First-principles data

| compound | symmetry | case | functional | result |
|---|---|---|---|---|
| monoclinic Nb<sub>6</sub>C<sub>5</sub> | C2/m | Ag in dilute solid solution | DFT-r2SCAN | heat of solution of Ag 3.15 eV; heat of solution of Ag at saturation 3.15 eV; change of volume by one atom of Ag 3.9 Å³ |
| lithium tantalum niobium oxide (Li<sub>8</sub>TaNb<sub>7</sub>O<sub>24</sub>) | R3 | substitutional Zr on the Ta site (Zr<sub>Ta</sub>) | r2SCAN, against HSE06's band edges | defect's donor level, below the conduction-band bottom 4.00 eV; defect's acceptor level, above the valence-band top 1.04 eV; defect's deepest level, from the nearer band edge 1.04 eV; peak of the defect's emission 2.74 eV; defect's classical barrier to capture 1.44 eV |
| lanthanum silver copper sulfide (La<sub>20</sub>Ag<sub>3</sub>CuS<sub>32</sub>) | I-4 | - | r2SCANh | formation energy -2.29 eV/atom |
| copper zinc vanadium oxide (Cu<sub>3</sub>ZnV<sub>4</sub>O<sub>14</sub>) | P1 | - | r2SCAN+U | energy of a vacancy of O in a face 2.56 eV |
| Nd<sub>3</sub>NSe<sub>3</sub> | Pnma | (1 0 1) face | r2SCAN+D4 | surface energy 0.61 J/m2 |
| lithium calcium nitride (LiCaN) | Pnma | - | DFT-HSE06 | magnetic moment 0.00 μB/atom |
| titanium tantalum sulfide (TiTa<sub>4</sub>S<sub>10</sub>) | R3m | - | r2SCAN+rVV10 | bulk modulus 52 GPa |
| copper zirconium tin oxide (CuZr<sub>12</sub>Sn<sub>3</sub>O<sub>32</sub>) | I-43m | - | DFT-r2SCAN | density 6.27 g/cm³; energy above competing phases 85 meV/atom; cohesive energy 6.71 eV/atom |
| ordered Hf<sub>0.5</sub>Ti<sub>0.5</sub>C | R-3m | (10-14) face | DFT-r2SCAN | adsorption energy of whole H2O in r2SCAN -0.76 eV |
| CsCl-type YRh | - | - | DFT-r2SCAN | mean energy of a set of vacancies 1.68 eV |
| lithium manganese chloride (Li<sub>4</sub>Mn<sub>3</sub>Cl<sub>10</sub>) | Cm | - | r2SCAN+U+rVV10 | formation energy -1.84 eV/atom |
| ordered Hf<sub>0.5</sub>Zr<sub>1.5</sub>N | Amm2 | neutral N monovacancy (V<sub>N</sub>), N-rich limit | DFT-r2SCAN | formation energy 4.11 eV |
| Rh<sub>3</sub>Ge<sub>2</sub>Si | P1 | - | DFT-r2SCAN | computed band gap 0.00 eV |
| indium vanadium oxide (In<sub>2</sub>VO<sub>5</sub>) | Pnma | - | DFT-HSE06 | formation energy -1.99 eV/atom |
| titanium tantalum aluminum carbide (Ti<sub>3</sub>TaAl<sub>2</sub>C<sub>2</sub>) | P3m1 | - | DFT-r2SCAN | density 6.00 g/cm³; energy above competing phases 2 meV/atom; cohesive energy 6.32 eV/atom; states at Fermi level 0.34 per eV per atom |
| manganese iron boride (MnFeB) | Fmmm | (1 0 3) face | DFT-r2SCAN | surface energy 2.57 J/m2 |